Task: estimate the HSE06 hybrid DFT result for an N dangling bond backed by three Ga, with the N replaced by S, near the SiO2/polar Al0.25Ga0.75N interfaces (1.1 Å into the Al0.25Ga0.75N from interface 2, the N face, (000-1), of Al0.25Ga0.75N against SiO2) (remark: one site in one model; one charge is only metastable; the carrier is trapped on other atoms nearby; this method missed its lab check).
Answer: thermodynamic charge transition level ε(+2/+1) referenced to the Al0.25Ga0.75N valence band maximum -0.17 eV

Task: estimate the PBE0-D3(BJ)//ωB97X-D3(BJ) result for the gas-phase dissociative electron attachment e⁻ + Co(acac)(C2H4) → Co(acac)⁻ + C2H4 (acac: acetylacetonato) (remark: not checked against measurements).
Answer: reaction threshold energy from thermochemistry at 0 K 1.32 eV

Task: estimate the HSE06 on r2SCAN geometries result for Bi on Si's site at the 90° Shockley partial in Si [Fd-3m] (Burgers vector 1/6⟨112⟩, line along ⟨110⟩, glide plane (111), core structure: glide set, with the single-period reconstruction, one defect per 15.4 Å of line) (remark: not checked against measurements).
Answer: most stable charge state at the dislocation core with the Fermi level at mid-gap 1 e, equilibrium charge state q in the bulk for EF = E_VBM + Eg/2 1 e, core-site defect level (+1/0) above bulk Ev 0.85 eV and core-site defect level (0/-1) above bulk Ev 0.90 eV

Q: What does r2SCAN meta-GGA give for cleavage fracture on a (100) plane decorated with Ti_Cu substitutional defects in cubic copper (Cu) [Fm-3m, cubic] (3.92 Ti per nm² or 1 per 4 primitive cells of the plane, neutral cell, cut between atomic planes 1.79 Å apart, with Ti on the relaxed surface after cleaving)?
A: The q_Bader(Ti) is 1.20 e, the minimum Ti-Cu distance is 2.558 Å, the signed perpendicular distance Δz of Ti above the outermost atom of the host is 0.30 Å and the Ti site moment, m(Ti) is 1.17 Bohr magnetons.

Q: What does r2SCAN with semicore states give for a Zn atom (bonded to 4 O at 1.87 to 2.11 Å) in In-Zn-O in the amorphous phase (In:Zn at. ratio 1:1) (defect-free, quenched sample 7) (remark: such values missed their lab check; a learned potential made the glass)?
A: The QCC C_Q for Zn-67 is 37.0 MHz.

Task: estimate the ωB97M-V/SMD//B3LYP-D4 result for the aqueous cleavage of the W-O bond of WO2(OH)-OWO2OH (a cluster model of WO3) by HF (2 further explicit waters, etchant at 1 mol/L, a path on which the metal first binds the new group) (remark: this method missed its lab check; a lower path may exist; rough, as its top isn't a saddle; the metal has fewer neighbors than in many solids, so may react far more easily than its film; the metal may hold too few waters; ωB97M-V's barriers on metals are below measured ones; forms with a further bridge, which can be much lower, were left out).
Answer: largest free energy barrier at 25 °C measured from the reactants or any preceding minimum 46.0 kJ/mol and log₁₀(k_TST/s⁻¹) per bond (25 °C, [etchant] = 1 M) 4.7

Task: estimate the rev-vdW-DF2 result for transfer of one H atom from adsorbed cyclo[CH2CH2CH2CH2CH2] to the surface, giving cyclo[CH2CH2CH2CH2CH]*, on the aluminum-terminated (10-11) facet of Ni2Al3.
Answer: TS C···H distance (bond cleavage) 1.50 Å, ν‡ (magnitude of the imaginary frequency, fixed slab) 1184 cm-1, net Bader charge of the adsorbate at the transition state -0.81 e and ΔZPE‡ (forward) -0.17 eV

Q: What does DD-PBE0 on HSE06 geometries give for Ta on Al's site in wurtzite AlN [P63mc] (charge -1, spin 3/2, about Cs symmetry, nucleus: Al with 4 N at 1.85 to 1.91 Å, 3.34 Å from the atom with the most spin) (remark: sensitive to the k-mesh)?
A: The quadrupole coupling constant CQ(²⁷Al) is -3.85 MHz and the net unpaired spin inside the atomic Voronoi polyhedron is 0.018 electrons.

Task: estimate the DFT (PBEsol) result for ruthenium diffusion along the CSL heterointerface of Cu(111) and Ti(0001) (matched at 4:3 surface cells, rotated by 30°, Ti strained by -0.6% and -0.6%) (remark: the same calculation in r2SCAN missed its lab check; an idealized interface).
Answer: energy penalty for substitutional occupancy by Ru relative to its most stable state there 0.00 eV

Task: estimate the LAK on r2SCAN geometries result for an O atom (bonded to 3 In and 1 Zn at 1.97 to 2.22 Å) in In-Ga-Zn oxide (amorphous, 3:1:1 metal atomic ratio) (defect-free, quenched sample 8) (remark: such values missed their lab check; a learned potential made the glass).
Answer: C_Q(¹⁷O) 0.95 MHz

Q: What does ωB97M-V with measured sublimation enthalpies give for the reaction Ru(acac)3(g) + 45/16 Al(CH3)3(g) → Ru(s) + 45/16 Al(acac)(CH3)2(g) + 3/8 CHCCHCO(g) + 9/4 CH4(g) (acac: acetylacetonate) (remark: this method missed its lab check)?
A: The heat of reaction at 298 K (ΔH) is -6.88 eV.

Task: estimate the PBEsol on rescaled r2SCAN geometries result for B bound to the Si vacancy in orthorhombic dinickel silicide (Ni2Si) [Pnma, orthorhombic] (B next to 9 Ni, including the vacancy's formation, B taken from α-rhombohedral B, removed Si referred to the pure element) (remark: not checked against measurements).
Answer: E_sol (no ZPE) 1.40 eV